Computed values

Within DFT (PBEsol), Gd substituting for Sr in Sr2CuO3 [Immm] (1 in 10) is found to have a unit-cell edge length a of 3.447 Å, a lattice parameter b of 3.906 Å, a cell length c of 12.52 Å, an average of the 7 shortest interatomic distances from the doping site of 2.421 Å and a relative change in mean atomic volume of -0.984 %. Within SevenNet-l3i5 (machine-learned potential), a neutral Mg vacancy (site 3 of 4) in Mg3Y2 [P4/mmm] (40-atom cell, Y-rich) is found to have a formation enthalpy of 0.76 eV. SrRh2SiGe [Cmme, orthorhombic] was studied in HSE06 hybrid DFT, where its D(E) averaged from about 0.4 eV below to about 0.4 eV above EF equals 0.368 states/eV per atom. Within LDA+U, Cs2NaCrF6 [Fm-3m] is found to have a magnetization M of 0.30 μB per atom. A (100)-oriented surface of Ti7Rh [Immm, orthorhombic] (film 4.6 angstroms in thickness) was studied in HSE06 hybrid DFT (remark: doubtful: it includes the strain energy of another functional's geometry), where its surface energy σ equals 2.16 J/m^2. ordered Cs0.2Rb0.8I [R-3m, rhombohedral] was studied in DFT (PBEsol), where its formation energy from the elements equals -1.66 eV atom⁻¹. Within r2SCAN meta-GGA, InAl2Sb3 [Cc, monoclinic] is found to have an atomic volume of 31.2 Å³ per atom. The (101) surface of Ti2Ru3Al [P4/mmm] (8.6 Å film) was studied in PBEsol+DMFT, where its max. long-lived d moment (PM state) equals 0.104 μ_B, its largest instantaneous d-electron local moment equals 1.572 μ_B and its quasiparticle mass enhancement equals 1.137. CaAg3Ga3 [P21/m] was studied in mBEEF, where its theoretical E_gap equals 0.00 eV. Within vdW-DF-C09, a (0001)-oriented surface of Ca2IrZn6 [P-3m1, trigonal] (film 6.0 angstroms in thickness) (remark: doubtful) is found to have a D(E) averaged from about 0.2 eV below to about 0.2 eV above EF of 0.501 states/eV per atom. Within r²SCAN+SOC, a (100)-oriented surface of Rh3Ga [Pmmn, orthorhombic] (film 6.6 angstroms in thickness) (remark: doubtful: it includes the strain energy of another functional's geometry) is found to have a surface energy σ of 1.73 J/m^2. A neutral Nb vacancy in CaB2NbO6 [R-3] (40-atom cell, from the pure elements) was studied in SevenNet-l3i5 (machine-learned potential), where its formation enthalpy equals 5.48 eV. Within HSE06 hybrid DFT, Pb substituting for As (next to 2 Si) in Ba3Si2As4 [C2/c] (1 in 16) is found to have a substitutional energy of 2.13 eV. Within MS2, ordered BaTe0.25Se0.75 [Im-3m, cubic] (remark: doubtful: it includes the strain energy of another functional's geometry) is found to have a formation energy from the elements of -1.92 eV atom⁻¹. Within DFT (PBEsol), the (001) surface of rock-salt AgBr [Fm-3m] (14.2 Å film) is found to have a surface energy σ of 0.19 J/m^2. Within r2SCAN meta-GGA, Se substituting for As (Se_As) in AlB3P3As [Pm, monoclinic] (on 1 of 8 sublattice sites) is found to have a unit-cell edge length a of 5.675 Å, a lattice parameter b of 3.381 Å, a cell length c of 5.977 Å, an average of the 4 shortest interatomic distances from the doping site of 2.214 Å and a relative change in mean atomic volume of 0.103 %.